Relaxed structures from a DFT study of Sc(cyclo[CCHCHCHCH])CpCl adsorbed on Sc/Si-terminated ScSi(010) (axes c < a < b)

They can include metastable forms and reference structures, such as a clean host or a free molecule. Learned potentials proposed many of the starting structures, and made any amorphous part.

A slab (C10ClH9Sc45Si44), relaxed in rev-vdW-DF2 with the first 44 atoms held:
109
Lattice="13.552 0 0 -4.034 11.804 0 0 0 27.5" pbc="T T F"
Sc 0.741 0.536 6
Sc 8.998 1.61 6
Sc 3.703 2.683 6
Sc 11.96 3.756 6
Sc 6.666 4.829 6
Sc 1.371 5.902 6
Sc 9.628 6.975 6
Sc 4.334 8.048 6
Sc -0.961 9.121 6
Sc 7.296 10.194 6
Sc 2.001 11.267 6
Si 3.388 0 6.562
Si 11.645 1.073 6.562
Si 6.35 2.146 6.562
Si 1.056 3.219 6.562
Si 9.313 4.292 6.562
Si 4.018 5.365 6.562
Si -1.276 6.439 6.562
Si 6.981 7.512 6.562
Si 1.686 8.585 6.562
Si 9.943 9.658 6.562
Si 4.649 10.731 6.562
Si 10.164 0 8.182
Si 4.869 1.073 8.182
Si -0.425 2.146 8.182
Si 7.832 3.219 8.182
Si 2.537 4.292 8.182
Si 10.794 5.365 8.182
Si 5.5 6.439 8.182
Si 0.205 7.512 8.182
Si 8.462 8.585 8.182
Si 3.167 9.658 8.182
Si -2.127 10.731 8.182
Sc 7.517 0.536 8.744
Sc 2.222 1.61 8.744
Sc 10.479 2.683 8.744
Sc 5.184 3.756 8.744
Sc -0.11 4.829 8.744
Sc 8.147 5.902 8.744
Sc 2.852 6.975 8.744
Sc -2.442 8.048 8.744
Sc 5.815 9.121 8.744
Sc 0.52 10.194 8.744
Sc 8.777 11.267 8.744
Sc 4.855 1.08 10.943
Sc -0.424 2.152 10.939
Sc 7.845 3.224 10.933
Sc 2.536 4.29 10.93
Sc 10.804 5.36 10.938
Sc 5.518 6.429 10.911
Sc 8.471 8.585 10.935
Sc -2.136 10.725 10.947
Sc 6.112 11.8 10.947
Sc 0.222 7.523 10.956
Sc 3.161 9.667 10.961
Si 7.5 0.555 11.522
Si 2.216 1.606 11.502
Si 10.476 2.671 11.494
Si 5.19 3.755 11.494
Si -0.1 4.841 11.5
Si 8.162 5.901 11.488
Si 2.86 6.969 11.489
Si -2.421 8.048 11.499
Si 5.828 9.119 11.483
Si 0.509 10.204 11.509
Si 8.762 11.27 11.497
Si 9.009 1.588 13.145
Si 3.7 2.699 13.124
Si 6.677 4.833 13.131
Si 4.394 7.978 13.056
Si 1.924 11.349 13.138
Si 0.72 0.546 13.155
Si 11.961 3.755 13.164
Si 1.392 5.936 13.181
Si 9.643 6.964 13.161
Si -0.935 9.095 13.158
Si 7.27 10.193 13.17
Sc 11.635 1.071 13.579
Sc 1.059 3.243 13.562
Sc 9.313 4.277 13.576
Sc 4.035 5.358 13.566
Sc -1.264 6.437 13.581
Sc 7 7.5 13.562
Sc 9.934 9.649 13.555
Sc 3.355 0.01 13.673
Sc 6.364 2.174 13.703
Sc 1.863 8.693 13.722
Sc 4.513 10.627 13.683
C 3.241 9.708 15.345
H 2.933 1.411 15.531
H -1.467 10.456 15.464
H 4.666 11.429 15.81
H 1.679 8.207 16.034
C 3.942 10.663 16.147
Sc 1.596 11.375 16.099
C 3.333 0.659 16.225
Cl 6.688 1.951 16.162
C -0.905 11.048 16.199
C 2.362 9.047 16.258
C 3.993 0.974 17.442
C -0.364 10.508 17.388
C 3.515 10.584 17.504
C 2.54 9.565 17.572
H 4.304 1.968 17.75
H -0.372 9.456 17.66
C 0.161 11.581 18.158
H 3.879 11.189 18.332
H 2.022 9.234 18.47
H 0.646 11.495 19.127

A slab (C10ClH9Sc45Si44), relaxed in rev-vdW-DF2 with the first 44 atoms held:
109
Lattice="13.552 0 0 -4.034 11.804 0 0 0 27.5" pbc="T T F"
Sc 0.741 0.536 6
Sc 8.998 1.61 6
Sc 3.703 2.683 6
Sc 11.96 3.756 6
Sc 6.666 4.829 6
Sc 1.371 5.902 6
Sc 9.628 6.975 6
Sc 4.334 8.048 6
Sc -0.961 9.121 6
Sc 7.296 10.194 6
Sc 2.001 11.267 6
Si 3.388 0 6.562
Si 11.645 1.073 6.562
Si 6.35 2.146 6.562
Si 1.056 3.219 6.562
Si 9.313 4.292 6.562
Si 4.018 5.365 6.562
Si -1.276 6.439 6.562
Si 6.981 7.512 6.562
Si 1.686 8.585 6.562
Si 9.943 9.658 6.562
Si 4.649 10.731 6.562
Si 10.164 0 8.182
Si 4.869 1.073 8.182
Si -0.425 2.146 8.182
Si 7.832 3.219 8.182
Si 2.537 4.292 8.182
Si 10.794 5.365 8.182
Si 5.5 6.439 8.182
Si 0.205 7.512 8.182
Si 8.462 8.585 8.182
Si 3.167 9.658 8.182
Si -2.127 10.731 8.182
Sc 7.517 0.536 8.744
Sc 2.222 1.61 8.744
Sc 10.479 2.683 8.744
Sc 5.184 3.756 8.744
Sc -0.11 4.829 8.744
Sc 8.147 5.902 8.744
Sc 2.852 6.975 8.744
Sc -2.442 8.048 8.744
Sc 5.815 9.121 8.744
Sc 0.52 10.194 8.744
Sc 8.777 11.267 8.744
Sc 10.173 0.005 10.947
Sc -0.433 2.145 10.936
Sc 2.52 4.3 10.912
Sc 10.785 5.371 10.938
Sc 5.502 6.439 10.931
Sc 0.193 7.506 10.933
Sc 8.462 8.578 10.939
Sc 3.183 9.65 10.943
Sc -2.108 10.735 10.947
Sc 4.877 1.064 10.961
Sc 7.815 3.207 10.956
Si 7.529 0.527 11.508
Si 2.21 1.611 11.484
Si 10.459 2.683 11.498
Si 5.177 3.761 11.491
Si -0.124 4.829 11.487
Si 8.138 5.889 11.5
Si 2.848 6.975 11.494
Si -2.438 8.06 11.494
Si 5.822 9.124 11.501
Si 0.538 10.175 11.522
Si 8.794 11.265 11.497
Si 3.644 2.751 13.058
Si 1.361 5.896 13.13
Si 4.338 8.032 13.124
Si -0.971 9.142 13.144
Si 2.082 11.184 13.137
Si 0.769 0.537 13.171
Si 8.973 1.635 13.156
Si 11.946 3.766 13.161
Si 6.646 4.793 13.181
Si 9.629 6.975 13.164
Si 7.319 10.184 13.153
Sc 11.656 1.081 13.555
Sc 1.038 3.23 13.563
Sc 9.302 4.294 13.581
Sc 4.003 5.373 13.566
Sc -1.275 6.453 13.576
Sc 6.98 7.487 13.561
Sc 9.955 9.659 13.579
Sc 3.526 0.102 13.684
Sc 6.175 2.035 13.725
Sc 1.675 8.554 13.702
Sc 4.685 10.722 13.671
C 4.802 1.01 15.35
H 9.49 0.334 15.505
H 5.175 9.369 15.496
H -0.654 11.086 15.797
C 4.1 0.048 16.142
H 6.361 2.506 16.053
Sc 2.414 11.143 16.099
Cl 1.355 8.765 16.161
C 4.735 10.093 16.198
C 4.914 11.512 16.225
C 5.678 1.665 16.27
C 8.388 0.193 17.428
C 4.075 9.72 17.398
C 4.523 0.117 17.501
C 5.496 1.137 17.58
H 8.375 1.234 17.739
H 3.784 8.709 17.667
C 3.843 10.886 18.155
H 0.122 11.31 18.323
H 6.009 1.461 18.483
H 3.35 10.928 19.124

A slab (C10ClH9Sc45Si44), relaxed in rev-vdW-DF2 with the first 44 atoms held:
109
Lattice="13.552 0 0 -4.034 11.804 0 0 0 27.5" pbc="T T F"
Sc 0.741 0.536 6
Sc 8.998 1.61 6
Sc 3.703 2.683 6
Sc 11.96 3.756 6
Sc 6.666 4.829 6
Sc 1.371 5.902 6
Sc 9.628 6.975 6
Sc 4.334 8.048 6
Sc -0.961 9.121 6
Sc 7.296 10.194 6
Sc 2.001 11.267 6
Si 3.388 0 6.562
Si 11.645 1.073 6.562
Si 6.35 2.146 6.562
Si 1.056 3.219 6.562
Si 9.313 4.292 6.562
Si 4.018 5.365 6.562
Si -1.276 6.439 6.562
Si 6.981 7.512 6.562
Si 1.686 8.585 6.562
Si 9.943 9.658 6.562
Si 4.649 10.731 6.562
Si 10.164 0 8.182
Si 4.869 1.073 8.182
Si -0.425 2.146 8.182
Si 7.832 3.219 8.182
Si 2.537 4.292 8.182
Si 10.794 5.365 8.182
Si 5.5 6.439 8.182
Si 0.205 7.512 8.182
Si 8.462 8.585 8.182
Si 3.167 9.658 8.182
Si -2.127 10.731 8.182
Sc 7.517 0.536 8.744
Sc 2.222 1.61 8.744
Sc 10.479 2.683 8.744
Sc 5.184 3.756 8.744
Sc -0.11 4.829 8.744
Sc 8.147 5.902 8.744
Sc 2.852 6.975 8.744
Sc -2.442 8.048 8.744
Sc 5.815 9.121 8.744
Sc 0.52 10.194 8.744
Sc 8.777 11.267 8.744
Sc 10.158 0 10.941
Sc 4.857 1.061 10.947
Sc -0.442 2.158 10.912
Sc 7.824 3.224 10.937
Sc 2.54 4.299 10.928
Sc 10.788 5.367 10.942
Sc 5.503 6.436 10.937
Sc 0.216 7.503 10.943
Sc 3.186 9.667 10.939
Sc 8.482 8.593 10.955
Sc -2.121 10.722 10.96
Si 7.501 0.538 11.494
Si 2.218 1.622 11.479
Si 10.467 2.684 11.488
Si 5.178 3.748 11.497
Si -0.113 4.833 11.498
Si 8.154 5.917 11.498
Si 2.864 6.982 11.498
Si -2.432 8.037 11.507
Si 5.835 9.122 11.503
Si 0.538 10.177 11.524
Si 8.769 11.27 11.491
Si 0.688 0.611 13.054
Si 11.953 3.75 13.141
Si 1.391 5.899 13.124
Si 4.354 8.042 13.146
Si -0.905 9.025 13.137
Si 1.99 11.288 13.148
Si 8.985 1.613 13.16
Si 3.689 2.656 13.167
Si 6.662 4.831 13.162
Si 9.616 7.011 13.154
Si 7.326 10.199 13.186
Sc 11.633 1.087 13.566
Sc 6.34 2.148 13.576
Sc 1.051 3.227 13.555
Sc 9.303 4.298 13.557
Sc 4.016 5.35 13.568
Sc 6.99 7.513 13.581
Sc 4.649 10.732 13.578
Sc -1.27 6.409 13.672
Sc 1.723 8.593 13.704
Sc 10.101 9.789 13.722
Sc -0.789 11.71 13.683
C -2.055 10.785 15.345
H -0.086 5.561 15.529
H 10.732 6.087 15.462
H 0.025 11.601 15.805
H 9.585 9.77 16.039
Sc -0.983 8.703 16.098
C -0.928 11.153 16.145
C -0.674 6.179 16.221
C -2.081 6.431 16.198
Cl 1.609 8.962 16.165
C -2.955 10.156 16.26
C -0.164 6.705 17.438
C -2.421 7.113 17.389
C -1.133 10.773 17.502
C -2.405 10.165 17.573
H 0.877 6.687 17.745
H 10.13 7.436 17.662
C -1.237 7.273 18.156
H -0.442 10.93 18.328
H -2.878 9.777 18.472
H -1.164 7.76 19.126

A slab (C10ClH9Sc45Si44), relaxed in rev-vdW-DF2 with the first 44 atoms held:
109
Lattice="13.552 0 0 -4.034 11.804 0 0 0 27.5" pbc="T T F"
Sc 0.741 0.536 6
Sc 8.998 1.61 6
Sc 3.703 2.683 6
Sc 11.96 3.756 6
Sc 6.666 4.829 6
Sc 1.371 5.902 6
Sc 9.628 6.975 6
Sc 4.334 8.048 6
Sc -0.961 9.121 6
Sc 7.296 10.194 6
Sc 2.001 11.267 6
Si 3.388 0 6.562
Si 11.645 1.073 6.562
Si 6.35 2.146 6.562
Si 1.056 3.219 6.562
Si 9.313 4.292 6.562
Si 4.018 5.365 6.562
Si -1.276 6.439 6.562
Si 6.981 7.512 6.562
Si 1.686 8.585 6.562
Si 9.943 9.658 6.562
Si 4.649 10.731 6.562
Si 10.164 0 8.182
Si 4.869 1.073 8.182
Si -0.425 2.146 8.182
Si 7.832 3.219 8.182
Si 2.537 4.292 8.182
Si 10.794 5.365 8.182
Si 5.5 6.439 8.182
Si 0.205 7.512 8.182
Si 8.462 8.585 8.182
Si 3.167 9.658 8.182
Si -2.127 10.731 8.182
Sc 7.517 0.536 8.744
Sc 2.222 1.61 8.744
Sc 10.479 2.683 8.744
Sc 5.184 3.756 8.744
Sc -0.11 4.829 8.744
Sc 8.147 5.902 8.744
Sc 2.852 6.975 8.744
Sc -2.442 8.048 8.744
Sc 5.815 9.121 8.744
Sc 0.52 10.194 8.744
Sc 8.777 11.267 8.744
Sc 4.869 1.073 10.931
Sc -0.429 2.147 10.929
Sc 7.828 3.22 10.939
Sc 2.537 4.295 10.935
Sc 10.783 5.358 10.937
Sc 5.498 6.434 10.92
Sc 8.472 8.582 10.933
Sc 6.127 11.802 10.943
Sc 0.212 7.521 10.972
Sc 3.167 9.661 10.954
Sc -2.122 10.724 10.953
Si 7.512 0.534 11.489
Si 2.222 1.611 11.492
Si 10.473 2.675 11.492
Si 5.179 3.756 11.496
Si -0.107 4.839 11.501
Si 8.148 5.905 11.492
Si 2.844 6.979 11.519
Si -2.431 8.041 11.511
Si 5.823 9.121 11.47
Si 0.524 10.191 11.53
Si 8.771 11.264 11.492
Si 0.724 0.558 13.114
Si 11.957 3.741 13.134
Si 9.61 6.981 13.144
Si 4.38 8.034 13.071
Si 1.993 11.302 13.114
Si 8.989 1.595 13.171
Si 3.696 2.682 13.166
Si 6.662 4.83 13.159
Si 1.367 5.914 13.151
Si -0.937 9.1 13.18
Si 7.284 10.194 13.167
Sc 11.641 1.071 13.566
Sc 6.343 2.151 13.566
Sc 1.054 3.225 13.567
Sc 9.309 4.291 13.574
Sc 4.018 5.37 13.571
Sc 6.983 7.51 13.557
Sc 9.943 9.674 13.61
Sc 4.615 10.694 13.622
Sc -0.674 11.799 13.623
Sc -1.308 6.399 13.693
Sc 1.833 8.647 13.986
H 9.599 10.781 15.609
H 2.298 0.46 15.716
Sc -1.111 8.979 15.865
C 3.32 9.358 15.995
H 4.29 9.875 16.031
H 3.973 7.217 16.101
C 3.156 7.941 16.093
C 2.035 9.94 16.144
H 1.843 11.012 16.13
Cl -1.531 6.534 16.194
C -3.059 10.509 16.195
C 1.784 7.682 16.26
C 1.039 8.921 16.26
C -1.873 11.324 16.272
H 1.345 6.69 16.356
C -3.047 9.634 17.316
C -1.148 10.924 17.422
H 9.75 8.883 17.543
H -0.197 11.332 17.755
C -1.867 9.876 18.054
H -1.542 9.33 18.938
